formula	symmetry	case	method	remark	result
triclinic C$_8$H$_{16}$N$_2$O$_8$S$_2$	P-1	at a pressure of 4 GPa	rVV10	without LO-TO splitting	highest zone-center phonon 3277 cm⁻¹
vanadium dioxide(R)	-	moments alternating up-down-up-down	DFT (PBEsol)	-	energy relative to the parallel start 59.98 meV per V atom; density of states within about 0.4 eV of the Fermi level 0.834 states/eV per atom
monoclinic VCu$_2$SeS$_3$	Cm	-	OFR2	-	density of states within about 0.2 eV of the Fermi level 0.718 states/eV per atom
monoclinic RuScCa$_2$O$_6$	C2/m	-	hybrid DFT (HSE06)	-	volume 11.9 Å³ per atom